r2SCAN predicts that TiIr2Al (Fm-3m) has a heat of formation of -1.01 eV/atom.
PBEsol predicts that I1 Mg1 S1 Sb1 Se1 (C2/m, #12) has a heat of formation of -0.81 eV/atom.
HSE06 gives Mg4NiGa (I422) a heat of formation of -0.18 eV/atom.
PBEsol predicts that Mo3 Sn2 V3 (R32, #155) has a heat of formation of -0.13 eV/atom.
rSCAN gives Mo4 Ta1 Ti1 W2 (P4/mmm, #123) (remark: doubtful: it includes the strain energy of another functional's geometry) a heat of formation of -0.13 eV/atom.
optB88-vdW gives Sr2Ca2Ru4SiGe3 (I4mm) (remark: doubtful: it includes the strain energy of another functional's geometry) a heat of formation of -0.55 eV/atom.
OFR2 gives C1 N1 S2 Y4 (P2/m, #10) a heat of formation of -1.83 eV/atom.
RPA@r2SCAN gives Sn1 Ta1 Ti2 (P4/mmm, #123) a heat of formation of -0.28 eV/atom.
SevenNet-0 (machine-learned potential) predicts that As1 C1 Na1 O1 (R-3, #148) has a heat of formation of -0.10 eV/atom.
HSE06 gives Hf1 In1 Li1 Pt1 (F-43m, #216) a heat of formation of -0.88 eV/atom.
r2SCAN predicts that Ba3P2O2S6 (P-3m1) has a heat of formation of -1.90 eV/atom.
PET-OMat-S (machine-learned potential) predicts that Cu1 Ge1 Ti1 (I4/mmm, #139) has a heat of formation of -0.42 eV/atom.
r2SCAN+rVV10 predicts that Cu1 Rh3 (P4/mmm, #123) (remark: doubtful: it includes the strain energy of another functional's geometry) has a heat of formation of 0.04 eV/atom.
PBEsol predicts that Ba2 Lu1 O6 W1 (C2/m, #12) has a heat of formation of -2.97 eV/atom.
RPA@r2SCAN predicts that Cu3 Ga1 (Pm-3m, #221) has a heat of formation of -0.13 eV/atom.
PET-OMat-S (machine-learned potential) gives Mn2 Sn1 (I4/mmm, #139) a heat of formation of 0.18 eV/atom.
rMS-RPBEl predicts that Mg2 Sr1 Y1 (Fm-3m, #225) has a heat of formation of 0.00 eV/atom.
HSE06 predicts that Al3 Ir2 Pd1 Zr3 (P-62m, #189) has a heat of formation of -1.05 eV/atom.
MACE-MPA-0 (machine-learned potential) predicts that Nb1 Ta1 W1 (Imma, #74) has a heat of formation of 0.13 eV/atom.
rev-vdW-DF2 gives Cl5 F1 Ga1 Tl1 (P1, #1) (remark: doubtful: it includes the strain energy of another functional's geometry) a heat of formation of -1.14 eV/atom.
LDA predicts that Al1 H5 Rb2 (P4/mmm, #123) has a heat of formation of -0.36 eV/atom.
PET-OMat-S (machine-learned potential) predicts that K1 Na1 P2 Zn2 (P4mm, #99) has a heat of formation of -0.41 eV/atom.
r2SCAN predicts that B1 C1 Y1 Zn1 (P4/nmm, #129) has a heat of formation of -0.42 eV/atom.
MACE-MPA-0+D3(BJ) (machine-learned potential) gives Br3 H3 Hf3 S1 Te2 (Cm, #8) a heat of formation of -1.17 eV/atom.